First-principles data

CSi₃ (Cmcm, No. 63) / DFT-PBEsol / near-Fermi-level density of states (DOS, window half-width ≈ 0.2 eV): 0.218 states/eV per atom